DFT results

tetragonal YTiSi (P4/nmm) by r2SCAN meta-GGA => highest magnetic moment on any atom 0.70 μ_B, net magnetization 0.09 T, magnitude of the spin polarization at the Fermi level 31 %
hexagonal Ba3MgN (P63/mmc) by r2SCAN meta-GGA => highest magnetic moment on any atom 0.10 μ_B, net magnetization 0.03 T, magnitude of the spin polarization at the Fermi level 2 %, FM stabilisation energy against the most favourable competing order 64.6 meV per magnetic atom
tetragonal V4Al (I4/m) by r2SCAN meta-GGA => highest magnetic moment on any atom 1.77 μ_B, net magnetization 0.00 T, magnitude of the spin polarization at the Fermi level 0.0 %, FM stabilisation energy against the most favourable competing order -142.3 meV per magnetic atom
orthorhombic RbVSe2 (Fddd) by DFT (PBEsol) (remark: the magnetic order is undecided) => highest magnetic moment on any atom 0.37 μ_B, net magnetization 0.00 T, magnitude of the spin polarization at the Fermi level 0.0 %, FM stabilisation energy against the most favourable competing order 0.0 meV per magnetic atom
orthorhombic AgFeF3 (Cmcm) by r2SCAN+U => highest magnetic moment on any atom 3.45 μ_B, net magnetization 0.00 T, FM stabilisation energy against the most favourable competing order -14 meV per magnetic atom
orthorhombic TlMnZrF7 (Cmcm) by r2SCAN+U (remark: the magnetic order is undecided) => highest magnetic moment on any atom 4.30 μ_B, net magnetization 0.00 T, FM stabilisation energy against the most favourable competing order 0.0 meV per magnetic atom
YMn4Ni8 (P6/mmm) by r2SCAN meta-GGA => highest magnetic moment on any atom 3.83 μ_B, net magnetization 0.00 T, magnitude of the spin polarization at the Fermi level 0.0 %, FM stabilisation energy against the most favourable competing order -83 meV per magnetic atom
ScZrAl2 (Amm2) by r2SCAN meta-GGA (remark: the magnetic order is undecided) => highest magnetic moment on any atom 0.15 μ_B, net magnetization 0.00 T, magnitude of the spin polarization at the Fermi level 0.0 %, FM stabilisation energy against the most favourable competing order -2 meV per magnetic atom